Computed values

According to r²SCAN+rVV10, the reaction Sn-O-H* + ZrCl4 → Sn-O-ZrCl3* + HCl (next cycle's ligand exchange; following O-H* + SnCl4 → O-SnCl3* + HCl and then O-SnCl3* + H2O → O-SnCl2(OH)* + HCl and then O-SnCl2(OH)* + H2O → O-SnCl(OH)2* + HCl and then O-SnCl(OH)2* + H2O → O-Sn(OH)3* + HCl; the grafted Sn is bonded to one O and one OH of the surface) on hydroxylated α-cristobalite SiO2(101) (single silanols, 4.9 OH/nm²) (lateral cell size 1.63 nm²) (remark: not checked against measurements; includes a rearrangement of the surface; the starting surface has a lower form) has an adsorption energy before reaction (negative if bound) of -1.80 eV.